DFT results

- NiV$_{2}$O$_{6}$(310) in C2/c: r²SCAN+U+rVV10 E$_{surf}$ 0.74 J/m^2
- Bi$_{16}$SnO$_{19}$(SO$_{3}$)$_{7}$(01$\bar{1}$) in P1: r2SCAN (remark: perhaps lowered by a distortion) E$_{surf}$ 0.50 J/m^2
- Y2(CN2)3 in R-3c, (01-12) surface: r2SCAN E$_{surf}$ 0.54 J/m^2
- ZnIn$_{2}$SnN$_{4}$(111) in I$\bar{4}$2m: r2SCAN (remark: may be polar) E$_{surf}$ 1.85 J/m^2
- ZrFe$_{4}$Al(100) in F$\bar{4}$3m: r2SCAN E$_{surf}$ 2.24 J/m^2
- CuZn$_{7}$Sn$_{8}$As$_{16}$(114) in I$\bar{4}$: r2SCAN E$_{surf}$ 0.69 J/m^2
- perovskite HoScO$_{3}$(121): r2SCAN E$_{surf}$ 1.36 J/m^2
- LiBa$_{16}$Ag$_{7}$Sc$_{8}$O$_{32}$(111) in I4/mmm: r2SCAN E$_{surf}$ 0.90 J/m^2
- InCl$_{3}$(11$\bar{2}$) in C2/m: r2SCAN E$_{surf}$ 0.13 J/m^2
- V$_{2}$InN(20$\bar{2}$1) in P6$_{3}$/mmc: r2SCAN E$_{surf}$ 1.56 J/m^2
- PmAg$_{3}$Te$_{3}$(11$\bar{2}$6) in R$\bar{3}$: r²SCAN+rVV10 E$_{surf}$ 0.51 J/m^2
- NbSi(210) in Pnma: r²SCAN+rVV10 E$_{surf}$ 1.56 J/m^2